Q: What does r2SCAN meta-GGA give for BiHfTi₂O₈ (space group P4̄2m)?
A: The mass density is 6.29 g/cm^3, the decomposition energy (negative if stable) is 132 meV atom⁻¹ and the atomization energy per atom is 6.16 eV per atom.

Task: estimate the r2SCAN meta-GGA result for Co2AlGe2 (space group P-3m1).
Answer: mass density 7.29 g/cm^3, decomposition energy (negative if stable) 82 meV atom⁻¹, atomization energy per atom 4.32 eV per atom and DOS(EF) 0.34 per eV per atom

Task: estimate the optB86b-vdW result for MoTeSe (space group P6₃mc).
Answer: mass density 7.36 g/cm^3 and decomposition energy (negative if stable) 21 meV atom⁻¹

Task: estimate the r2SCAN meta-GGA result for YAu₂Sn (space group Fm3̄m).
Answer: mass density 11.65 g/cm^3, decomposition energy (negative if stable) 55 meV atom⁻¹, atomization energy per atom 4.26 eV per atom and DOS(EF) 0.31 per eV per atom

Q: What does r2SCAN+rVV10 give for BaGeSe₂ (space group P1)?
A: The mass density is 5.24 g/cm^3 and the atomization energy per atom is 4.21 eV per atom.

Q: What does r2SCAN+U+rVV10 give for NiO₂ (nickel dioxide) (space group Pnnm)?
A: The mass density is 5.74 g/cm^3, the decomposition energy (negative if stable) is 230 meV atom⁻¹ and the DOS(EF) is 0.49 per eV per atom.

Task: estimate the r2SCAN meta-GGA result for NaYAl4Si4 (space group P4/mmm) (no spin).
Answer: mass density 3.02 g/cm^3, atomization energy per atom 3.98 eV per atom and DOS(EF) 0.379 per eV per atom

Q: What does r2SCAN+rVV10 give for Pt2Sn2TeS (space group P21)?
A: The mass density is 10.23 g/cm^3 and the atomization energy per atom is 4.71 eV per atom.

Task: estimate the r2SCAN meta-GGA result for BaLa₄Si₃O₁₃ (space group P2₁/m).
Answer: mass density 5.34 g/cm^3, decomposition energy (negative if stable) 9 meV atom⁻¹ and atomization energy per atom 6.81 eV per atom

Q: What does r2SCAN meta-GGA give for Cs₆Sr₂Si₂S₈IBr (space group P2₁)?
A: The mass density is 3.55 g/cm^3, the decomposition energy (negative if stable) is 19 meV atom⁻¹ and the atomization energy per atom is 3.82 eV per atom.

Task: estimate the r2SCAN meta-GGA result for SrGe₃Si₄ (space group P3̄m1).
Answer: mass density 3.85 g/cm^3, atomization energy per atom 4.17 eV per atom and DOS(EF) 0.016 per eV per atom

In the lab, LaAgOS (P4/nmm) shows a density of 6.3 g/cm³ (directly measured, not from X-ray cell, measured density).
Q: What does r2SCAN meta-GGA give for LaAgOS (lanthanum silver oxysulfide) (space group P4/nmm)?
A: The mass density is 6.50 g/cm^3, the decomposition energy (negative if stable) is -16 meV atom⁻¹ and the atomization energy per atom is 5.37 eV per atom.

Task: estimate the r2SCAN meta-GGA result for PaCoSn (space group F4̄3m).
Answer: mass density 10.63 g/cm^3, decomposition energy (negative if stable) -58 meV atom⁻¹ and atomization energy per atom 5.18 eV per atom

Q: What does vdW-DF-cx give for Zn₂Al₂Ge (space group I4/mmm)?
A: The mass density is 5.34 g/cm^3 and the DOS(EF) is 0.384 per eV per atom.

Task: estimate the r2SCAN meta-GGA result for TaON (tantalum oxynitride) (space group Pbca).
Answer: mass density 9.62 g/cm^3, decomposition energy (negative if stable) 79 meV atom⁻¹ and atomization energy per atom 7.30 eV per atom

Q: What does r2SCAN meta-GGA give for TiMo₂C₂ (space group Cmcm)?
A: The mass density is 7.80 g/cm^3, the decomposition energy (negative if stable) is 177 meV atom⁻¹, the atomization energy per atom is 6.57 eV per atom and the DOS(EF) is 0.43 per eV per atom.

Q: What does r2SCAN+rVV10 give for Ba3La2Ge2Se4 (space group R-3m)?
A: The mass density is 5.61 g/cm^3, the decomposition energy (negative if stable) is 25 meV atom⁻¹, the atomization energy per atom is 5.02 eV per atom and the DOS(EF) is 0.26 per eV per atom.

Q: What does r2SCAN meta-GGA give for Cu₂In₆O₅Br₅ (space group Immm)?
A: The mass density is 5.54 g/cm^3, the decomposition energy (negative if stable) is 57 meV atom⁻¹, the atomization energy per atom is 3.58 eV per atom and the DOS(EF) is 0.08 per eV per atom.

Q: What does r2SCAN meta-GGA give for vaterite-type ytterbium borate (space group C2/c)?
A: The mass density is 7.32 g/cm^3, the decomposition energy (negative if stable) is -58 meV atom⁻¹ and the atomization energy per atom is 6.50 eV per atom.

Task: estimate the r2SCAN meta-GGA result for MoOsB3 (space group P63mc).
Answer: mass density 10.75 g/cm^3, decomposition energy (negative if stable) 115 meV atom⁻¹, atomization energy per atom 6.74 eV per atom and DOS(EF) 0.24 per eV per atom

Q: What does r2SCAN meta-GGA give for GdAl(BO₃)₂ (space group Ibam)?
A: The mass density is 4.52 g/cm^3, the decomposition energy (negative if stable) is 62 meV atom⁻¹ and the atomization energy per atom is 6.79 eV per atom.

As measured, ScB2 (P6/mmm) has a density of 3.67 g/cm³ (hexagonal).
Task: estimate the r2SCAN meta-GGA result for AlB2-type ScB2 (space group P6/mmm).
Answer: mass density 3.67 g/cm^3, decomposition energy (negative if stable) -463 meV atom⁻¹, atomization energy per atom 6.37 eV per atom and DOS(EF) 0.28 per eV per atom

In the lab, Ge2AsSe2 (amorphous) shows a density of 4.59 g/cm³.
Task: estimate the r2SCAN+rVV10 result for Ge₂AsSe₂ (space group R3̄m).
Answer: mass density 5.39 g/cm^3, atomization energy per atom 3.46 eV per atom and DOS(EF) 0.067 per eV per atom

When LuCl3 (monoclinic, C2/m) is measured, the density is 3.98 g/cm³ (298 K, X-ray density).
Task: estimate the r2SCAN meta-GGA result for LuCl₃ (lutetium(III) chloride) (space group R3̄c).
Answer: mass density 4.31 g/cm^3, decomposition energy (negative if stable) 25 meV atom⁻¹ and atomization energy per atom 4.57 eV per atom